Cl-terminated Si$_{0.5}$Ge$_{0.5}$(100)-(2×1) (one Cl per dimer atom), reaction B2H6 → B2H5* + H*, 1.22 nm² cell by HSE06-D3(BJ)//r2SCAN+rVV10 (remark: r2SCAN+rVV10 missed its lab check on barriers; a lower path may exist; one random arrangement of the alloy) -> activation barrier relative to the adsorbed state 1.98 eV, apparent barrier (transition state vs. separated reactants) 1.77 eV
baddeleyite-type hafnium oxide, Al interstitial, with the pure elements as reservoirs by r2SCAN with HSE06 band edges (remark: a lower state may be missing; an unsure finite-size correction; not checked against measurements) -> formation energy with the Fermi level at midgap -0.38 eV, energetically most favorable charge state, Fermi level halfway between VBM and CBM 3 e
MoI$_4$* + Si* -> MoI$_3$* + SiI* step on the Si-terminated Mo$_3$Si(110) slab by RPBE//rev-vdW-DF2 (remark: only an estimate, as no saddle converged) -> E$_{TS}$ − E$_{IS}$, with the reactants adsorbed separately as the initial state 0.46 eV
interstitial O in a stack of orthorhombic Hf0.5Zr0.5O2 between TiN(111) electrodes, 6.7 Å from the electrode's outer plane at interface 1, in the orthorhombic Hf0.5Zr0.5O2, 6.3×10¹³ per cm² by HSE06 (remark: one site in one model; the defect moves or rebonds away from this site; includes a wider rearrangement of the stack; run without spin; only one void was searched; not checked against measurements) -> E$_{form}$ (E$_F$ = electrode Fermi level, μ referenced to molecular O$_2$) -5.75 eV
gas-phase reaction As(NMe2)2 → As(NMe2) + NMe2 by a collision-limit estimate on CCSD(T)//PBE0-D3(BJ) (remark: not checked against measurements; a ground state's spin is unsure) -> log10 of the upper limit to the high-pressure-limit rate constant (s⁻¹) at 200 °C -7.0, log10 of the upper limit to the high-pressure-limit rate constant (s⁻¹) at 300 °C -2.6, log10 of the upper limit to the high-pressure-limit rate constant (s⁻¹) at 400 °C 0.6
gas-phase dissociative ionization e⁻ + SiF(OMe)3 → Si(OMe)3⁺ + F + 2 e⁻ by ωB97M-V//ωB97X-D3(BJ) (remark: not checked against measurements) -> thermochemical threshold at 0 K 13.06 eV
a 3-layer stack of InSe in AbbA CaaC AccA stacking, sites lettered from the bottom, anions in capitals by rev-vdW-DF2 with spin-orbit coupling (remark: not checked against measurements) -> CBM weight on layer 2 from the bottom 35 %, CBM weight on layer 3 from the bottom 31 %
gas-phase dissociation Hf(NMe2)(OH)3 → Hf(OH)3 + NMe2 by B2GP-PLYP-D3(BJ)//ωB97X-D3(BJ) (remark: not checked against measurements) -> 0 K bond dissociation energy 4.03 eV
CH$_2$CHCH(a) → CHCHCH(a) + H(a) on the Si-terminated (111) face of CoSi$_2$ by rev-vdW-DF2 (remark: not checked against measurements) -> reaction energy with each species adsorbed separately 0.10 eV
amorphous SiO2 with 4.1 OH per nm², bis(tert-butylimido)bis(dimethylamido)molybdenum adsorbed on a full inhibitor layer of (dimethylamino)trimethylsilane (bound by SiMe3(NMe2) + H* → SiC3H9* + C2H7N; 2.8 per nm²), less one molecule per cell,, 1.45 nm² cell by transition-state theory on ωB97M-V//r2SCAN+rVV10 (remark: not checked against measurements; one patch of a glass that a learned potential made; the slab has a lower form; with estimated vibrations) -> log10(k$_{des}$/s⁻¹) for molecular desorption at 150 °C 10.8, log10(k$_{des}$/s⁻¹) for molecular desorption at 250 °C 12.5
cubic boron arsenide in F-43m, cubic, Zn interstitial, charge +2, no free-carrier scattering by r2SCAN + T-matrix and Boltzmann transport (remark: this method missed its lab check on dopants that give free carriers) -> κ$_L$ at 300 K with 1 × 10¹⁷ defects/cm³ 1410 W/(m·K), 300 K lattice thermal conductivity at a defect density of 1E18 cm-3 1130 W/(m·K), phonon thermal conductivity at 300 K and a defect density of 1 × 10¹⁹ cm⁻³ 457 W/(m·K), phononic thermal conductivity at 300 K with 1 × 10²⁰ defects per cubic centimeter 131 W/(m·K), 300 K lattice thermal conductivity at a defect density of 1E21 cm-3 52.4 W/(m·K)
5-fold site on the ScF$_3$(100) surface, reaction Sc* + pyridine(g) → Sc(py)* (py = pyridine) at a top Sc atom (originally bonded to 5 F), 1.62 nm² cell by HSE06-D3(BJ)//r2SCAN+rVV10 (remark: not checked against measurements) -> reaction energy of the ligand's uptake -1.81 eV
NCCN(a) → 2 CN(a) over Ir(111) by r2SCAN+rVV10//rev-vdW-DF2 (remark: not checked against measurements) -> reaction energy with each species adsorbed separately -0.72 eV
Si$_2$H$_6$ adsorbed on Mo(110) with an I precoverage of 6.2 nm⁻², 1.12 nm² cell by rev-vdW-DF2 (remark: it may split as it lands) -> Bader charge on the adsorbate (net) -0.03 e, change in work function due to adsorption 0.01 eV, highest-frequency harmonic mode of the adsorbate 2166 cm^-1
aqueous conversion of [TeCl2(OH)2(H2O)] (distorted square pyramidal, singlet) to [TeCl2(OH)2(H2O)2] (octahedral, singlet), balanced by liquid water by ωB97M-V/SMD//B3LYP-D4 with no outer waters (remark: not checked against measurements) -> standard Gibbs energy change (ΔG°, 25 °C) 24.7 kJ/mol
alpha-gallium nitride, Ni interstitial, charge +1, spin 1/2, about Cs symmetry by HSE06 -> summed spin population Σρ(Ga) 0.00 electrons, summed spin population Σρ(N) 0.13 electrons, summed spin population Σρ(Ni) 0.87 electrons